Simulation summary

[PBE] hexagonal Pd3Ni3GeSi2 (P-6, no. 174), +0.5% biaxial strain in the (0001) plane: density of states within about 0.2 eV of the Fermi level = 0.267 states/eV per atom, energy relative to the unstrained cell = 0.069 meV/atom, mean in-plane stress, positive in tension = 0.547 GPa
[LDA] hexagonal AsS (P6_3/mmc, no. 194): density of states within about 0.2 eV of the Fermi level = 0.457 states/eV per atom, mean Fermi velocity = 8.889 10⁵ m/s
[PBE] trigonal HfRuN2 (P3m1, no. 156), on the lattice of HfNbN2 (remark: doubtful: the cells may differ in a second way, such as a distortion that only some of them made, so their differences needn't come from the stated change): density of states within about 0.2 eV of the Fermi level = 0.216 states/eV per atom
[LDA] trigonal Ge2As2O5 (P-3m1, no. 164): density of states within about 0.2 eV of the Fermi level = 0.059 states/eV per atom
[optB88-vdW] ZrSSe (P-6m2), on the lattice of MoSSe: density of states within about 0.2 eV of the Fermi level = 0.490 states/eV per atom
[PBEsol] hexagonal Pd6GeSi2 (P-62m, no. 189), +2% biaxial strain in the (0001) plane: density of states within about 0.2 eV of the Fermi level = 0.207 states/eV per atom, mean in-plane stress, positive in tension = 1.729 GPa
[WC] C11b WSi2, -0.75% uniaxial strain along [100]: density of states within about 0.2 eV of the Fermi level = 0.088 states/eV per atom, energy relative to the unstrained cell = 0.949 meV/atom, uniaxial stress, positive in tension = -2.945 GPa
[PBE] trigonal Cs2MnCuI6 (P-3m1, no. 164): density of states within about 0.2 eV of the Fermi level = 0.491 states/eV per atom, spin polarisation near the Fermi level = 75.86 %, largest spin moment on one atom = 4.113 μB